formula & space group & theory & result \\
\hline
cerium thorium titanium nitride CeThTiN4 & Cmcm & r²SCAN & 5f orbital population per Th atom (occupied states) 0.6; occupied Th 5f band centre relative to the VBM -2.03 eV; 3d orbital population per Ti atom (occupied states) 2.1; occupied Ti 3d band centre relative to the VBM -3.40 eV; 2p orbital population per N atom (occupied states) 4.0; occupied N 2p band centre relative to the VBM -2.60 eV \\
Hf2Ni2Sn intermetallic & P4/mbm & r²SCAN & 5p orbital population per Sn atom (occupied states) 3.0; DOS-weighted average of E − EF over occupied Sn 5p states -3.72 eV \\
AgGa3Sn intermetallic & P21/m & r²SCAN & 4d orbital population per Ag atom (occupied states) 9.7; DOS-weighted average of E − EF over occupied Ag 4d states -5.60 eV; 4s orbital population per Ga atom (occupied states) 1.2; DOS-weighted average of E − EF over occupied Ga 4s states -6.17 eV; 4p orbital population per Ga atom (occupied states) 2.1; DOS-weighted average of E − EF over occupied Ga 4p states -3.58 eV \\
BaIn2Sn2 & I4/mmm & r²SCAN & 5p orbital population per Ba atom (occupied states) 6.0; DOS-weighted average of E − EF over occupied Ba 5p states -14.58 eV; 5s orbital population per In atom (occupied states) 1.1; DOS-weighted average of E − EF over occupied In 5s states -6.09 eV; 5p orbital population per In atom (occupied states) 2.3; DOS-weighted average of E − EF over occupied In 5p states -3.37 eV \\
LaAu3Ga7 intermetallic & R-3c & r²SCAN & 4s orbital population per Ga atom (occupied states) 1.2; DOS-weighted average of E − EF over occupied Ga 4s states -6.20 eV; 4p orbital population per Ga atom (occupied states) 2.1; DOS-weighted average of E − EF over occupied Ga 4p states -3.69 eV \\
calcium palladium phosphide Ca2PdP2 & C2/m & r²SCAN & 4d orbital population per Pd atom (occupied states) 9.4; DOS-weighted average of E − EF over occupied Pd 4d states -3.96 eV; 3p orbital population per P atom (occupied states) 4.3; DOS-weighted average of E − EF over occupied P 3p states -4.01 eV \\
RhS4 & P21/c & r2SCAN+rVV10 & 4d orbital population per Rh atom (occupied states) 8.0; DOS-weighted average of E − EF over occupied Rh 4d states -3.06 eV; 3p orbital population per S atom (occupied states) 4.2; DOS-weighted average of E − EF over occupied S 3p states -3.79 eV \\
barium zinc indium oxide BaZn3In2O7 & P63mc & r²SCAN & 5p orbital population per In atom (occupied states) 0.8; occupied In 5p band centre relative to the VBM -3.35 eV; 2p orbital population per O atom (occupied states) 5.2; occupied O 2p band centre relative to the VBM -2.33 eV \\
rubidium zinc plutonium oxide Rb2ZnPu3O12 & P-1 & r2SCAN+U & 5f orbital population per Pu atom (occupied states) 4.8; occupied Pu 5f band centre relative to the VBM -2.17 eV; 2p orbital population per O atom (occupied states) 4.5; occupied O 2p band centre relative to the VBM -2.68 eV \\
Ti3Co4Ga intermetallic & R-3m & r²SCAN & 3d orbital population per Ti atom (occupied states) 2.9; DOS-weighted average of E − EF over occupied Ti 3d states -2.38 eV; 3d orbital population per Co atom (occupied states) 7.8; DOS-weighted average of E − EF over occupied Co 3d states -2.35 eV; 4s orbital population per Ga atom (occupied states) 1.2; DOS-weighted average of E − EF over occupied Ga 4s states -7.53 eV \\
C12H32S2Si4 & P-1 & r2SCAN+rVV10 & 3p orbital population per Si atom (occupied states) 2.2; 2p orbital population per C atom (occupied states) 3.6; occupied C 2p band centre relative to the VBM -4.88 eV; 1s orbital population per H atom (occupied states) 0.6; occupied H 1s band centre relative to the VBM -5.26 eV; 3p orbital population per S atom (occupied states) 4.2 \\
CaAg2 & Cmcm & r²SCAN & 4d orbital population per Ag atom (occupied states) 9.9; DOS-weighted average of E − EF over occupied Ag 4d states -4.95 eV \\
AcP3O9 & C2221 & r²SCAN & 2p orbital population per O atom (occupied states) 4.9; occupied O 2p band centre relative to the VBM -2.84 eV \\
La3Mg2In3 intermetallic & Immm & r²SCAN & 5p orbital population per In atom (occupied states) 2.3; DOS-weighted average of E − EF over occupied In 5p states -1.74 eV \\
YRuGa5 & P4/mmm & r²SCAN & 4d orbital population per Y atom (occupied states) 2.4; DOS-weighted average of E − EF over occupied Y 4d states -2.76 eV; 4d orbital population per Ru atom (occupied states) 7.5; DOS-weighted average of E − EF over occupied Ru 4d states -2.44 eV; 4s orbital population per Ga atom (occupied states) 1.1; DOS-weighted average of E − EF over occupied Ga 4s states -6.48 eV \\
LiH2SI & Pmma & r2SCAN+rVV10 & 1s orbital population per H atom (occupied states) 0.6; occupied H 1s band centre relative to the VBM -5.50 eV; 3p orbital population per S atom (occupied states) 4.5; 5p orbital population per I atom (occupied states) 5.7; occupied I 5p band centre relative to the VBM -0.85 eV \\